At the r2SCAN+rVV10 level, Cd9AlZn14O24 (space group P31m) shows a computed electronic gap between occupied and empty levels of 0.000 eV.
According to GGA-PBEsol, Ge7Y4 (space group P2_1) has a computed electronic gap between occupied and empty levels of 0.000 eV.
According to HISS, a HgK2Te2(010) slab (space group C2/m) (slab thickness = 7.0 Å) (remark: doubtful: it includes the strain energy of another functional's geometry) has a surface energy per unit area of 0.1 J/m^2.
At the rVV10 level, a 2D slab of SbSe2 (space group P-3m1) (5-layer slab) shows a cleaving energy of 0.5 J/m^2.
According to r²SCAN, a Mg-for-Zn substitution (Mg_Zn) in CrRu2Zn (space group P4/mmm) (doped with 12.5% magnesium) (remark: doubtful) has a net spin magnetization integrated over the cell of 6.573 μ_B.
According to GGA-PBEsol, Zr substituting for Al in beta1-Cu3Al (space group Fm-3m) (1 in 8) has a density of states within about 0.4 eV of the Fermi energy of 0.345 states/eV per atom.
According to r²SCAN, Hg2Mg3ZnSSe5 (space group Cm) has an electron effective mass of 0.16 m₀.
According to r2SCAN+SOC, a fluorite-type F2Ra(311) slab (slab thickness = 9.5 Å) has an ionization potential of 6.1 eV.
According to PET-OMat-S (machine-learned potential), an Al5Co2Ni2Rh(101) slab (space group P4/mmm) (slab thickness = 8.4 Å) has a surface energy per unit area of 2.4 J/m^2.
According to r²SCAN, C2N3Ta4W (space group Cm) has a length of lattice vector a of 12.56 Å, a cell parameter along the b axis of 2.957 Å and a unit cell dimension c of 5.867 Å.
According to HSE, Li substituting for Zn (next to 4 Au and 4 Rh) in Rh3AuZn4 (space group Pmmm) (1 in 16) has a substitution energy E_sub of 0.2 eV.
According to HISS, the (100) surface of Fe3Pt (space group I4/mmm) (9.1 Å film) (remark: doubtful: it includes the strain energy of another functional's geometry) has a surface energy per unit area of 1.5 J/m^2.